First-principles data

Ti5Ta (P-62m), (10-10) surface, 17.4 Å film by r²SCAN-L (remark: doubtful: it includes the strain energy of another functional's geometry) => surface energy per unit area 1.9 J m⁻²
tetragonal Sc2ZrAlC (P4/mmm), neutral scandium vacancy (V_Sc), calculated in a cell of 30 atoms by r²SCAN => maximum host-atom displacement 0.164 Å
Ta3RuSe8 (Cm), neutral Ta interstitial, 24-atom cell by HSEsol => D(E) averaged from about 0.4 eV below to about 0.4 eV above EF 0.272 states/eV per atom
tetragonal UOTe (uranium oxytelluride) (P4/nmm), nitrogen on the oxygen site (N_O), 1/8 substitution by HSE06 (remark: doubtful: it includes the strain energy of another functional's geometry) => energy of substitution 3.3 eV
monoclinic Cs2BaSn2S4 (C2/m), (010) surface, slab thickness = 8.3 Å by HSE06 => ionization potential 3.8 eV
Ba2LaRuO6 (P-1), Mg substituting for La, 1 in 4 by r²SCAN (remark: not the ground state; doubtful: differences from other cells or methods may come from unequal k-meshes, smearings or other settings) => maximum local spin moment 1.738 μ_B
tetragonal Hf9TiIn2 (P4/mmm), zirconium on the hafnium site (Zr_Hf) (site 2 of 4), 1/18 substitution by r²SCAN+D3(BJ) => D(E) averaged from about 0.4 eV below to about 0.4 eV above EF 0.979 states/eV per atom
rhombohedral K4MnBr6 (R-3c), neutral potassium vacancy (V_K) (8-fold site), calculated in a cell of 44 atoms by PBEsol => theoretical largest energy gap near the Fermi level 1.800 eV, theoretical gap between the highest occupied and lowest unoccupied levels 0.000 eV
monoclinic arsenic selenide (P2_1/c), bismuth on the selenium site (Bi_Se) (site 2 of 3), 1/24 substitution by r²SCAN+D3(BJ) => energy of substitution 1.1 eV
trigonal Fe2Ni7 (P-31m), palladium on the nickel site (Pd_Ni) (next to 6 Fe and 6 Ni), 1/21 substitution by r²SCAN => D(E) averaged from about 0.4 eV below to about 0.4 eV above EF 0.878 states/eV per atom, spin polarization near EF -66.99 %, cell spin magnetic moment 31.85 μ_B, maximum local spin moment 3.028 μ_B
monoclinic Cd5Hg2Te7 (Cm), neutral mercury-on-tellurium antisite defect (Hg_Te) (site 6 of 7), calculated in a cell of 42 atoms by HSE06 (remark: doubtful) => theoretical largest energy gap near the Fermi level 0.471 eV
MgSnIn4Se8 (R3m), neutral Se vacancy (next to 3 In and 1 Sn), 28-atom cell by r²SCAN (remark: doubtful: the average over energy may be far from the value at the Fermi level itself, and can even change the other way) => D(E) averaged from about 0.4 eV below to about 0.4 eV above EF 0.089 states/eV per atom
orthorhombic CdZnSeTe (I2_12_12_1), mercury on the zinc site (Hg_Zn), 1/8 substitution by PBEsol+D3(BJ) => theoretical largest energy gap near the Fermi level 0.452 eV, theoretical gap between the highest occupied and lowest unoccupied levels 0.452 eV
rhombohedral Ga4AlN2P3 (R3m), lead on the gallium site (Pb_Ga) (site 3 of 4), 1/12 substitution by r²SCAN => unit-cell parameter a 3.642 Å, length of lattice vector c 44.51 Å, average nearest-neighbor distance at the 4-coordinate dopant site 2.582 Å, ΔV_atom/V_atom 3.061 %
Y4PdCu2Zn, slab cut parallel to the (11-20) plane, around 7 Å thick, {110} surface in the parent cubic setting by r²SCAN => D(E) averaged from about 0.2 eV below to about 0.2 eV above EF 0.811 states/eV per atom
AuCu4In (F-43m) by mTASK => D(E) averaged from about 0.4 eV below to about 0.4 eV above EF 0.299 states/eV per atom
Nb2PtAl3 (P63/mmc), (10-10) surface, 9.0 Å film by BEEF-vdW (remark: doubtful: it includes the strain energy of another functional's geometry) => surface energy per unit area 2.1 J m⁻²
trigonal Sc3IrGa5 (P31m), neutral iridium-on-scandium antisite defect (Ir_Sc), 27-atom supercell, elemental reference states by PBEsol => E_f 2.4 eV
rhombohedral Ru2FeAl (R-3m), manganese on the ruthenium site (Mn_Ru), 1/16 substitution by HSE06 (remark: doubtful) => energy of substitution 0.2 eV
tetragonal Fe2IrAl3 (P4/mmm), (110) surface, slab thickness = 6.2 Å by HSE06 => D(E) averaged from about 0.2 eV below to about 0.2 eV above EF 0.271 states/eV per atom, spin polarization near EF 16.04 %, maximum local spin moment 2.862 μ_B
HP-bismuth(III) oxide (P31c), silicon on the bismuth site (Si_Bi) (3-fold site), 1/16 substitution by r²SCAN => unit-cell parameter a 7.788 Å, length of lattice vector c 6.305 Å, average nearest-neighbor distance at the 3-coordinate dopant site 1.577 Å, ΔV_atom/V_atom 3.199 %
cubic CaTl3 (Pm-3m), (111) surface, slab thickness = 11.0 Å by HSE06 (remark: doubtful: it includes the strain energy of another functional's geometry) => surface energy per unit area 0.4 J m⁻²
orthorhombic Pd2NiTe2 (Ibam), (010) surface, slab thickness = 11.3 Å by r²SCAN => E_vac − EF 4.6 eV
tetragonal CrNi4 (I4/m), (001) surface, slab thickness = 5.2 Å by v2-sregTM => total magnetic moment per atom 0.8 μ_B/atom